First-principles data

Crystal; Case; Functional; Remark; Result
H-covered Si(001)-2×1; "band of the twist of SiH2 bonded to two Si (one mode per cell) at the reacting site before the step H* + H* → H2(g) (with one atom from each of two neighbouring top atoms that aren't dimerised (SiH-H and GeH-H); each site atom also has an outer H), 2.4 nm² cell"; DFT (PBEsol); not checked against measurements; IR intensity per cell with the field normal to the surface 0.0 km/mol
α-cristobalite SiO2(101) with a single-silanol density of 4.9 nm⁻²; band of the torsion of OH bonded to Si (one mode per cell) at the reacting site before the step O-HfCl3* + N2H4 → O-HfCl2(NHNH2)* + HCl (earlier: HfCl4 binds at O-H and loses Cl as HCl), 1.6 nm² surface cell; r2SCAN+rVV10; not checked against measurements; IR intensity per cell with the field normal to the surface 3.4 km/mol
β-Si3N4(0001) with NH2 and NH coverages of 6.0 and 6.0 nm⁻²; "band of the bend of NH bonded to two Si (mixed with the antisymmetric Si-N stretch of NH bonded to two Si; one mode per cell) at the reacting site after the step N-H* + Hf(NMe2)4 → N-Hf(NMe2)3* + HNMe2, 1.5 nm² surface cell"; DFT (PBEsol); "not checked against measurements; the product may have lower forms; rough, from few k-points"; sum of the two in-plane components of the infrared intensity per cell 520 km/mol